Task: estimate the PET-OMat-S (machine-learned potential) result for B4N3P (Amm2).
Answer: minimum optical phonon frequency ω_min at the Γ point (imaginary modes negative) 262.8 cm-1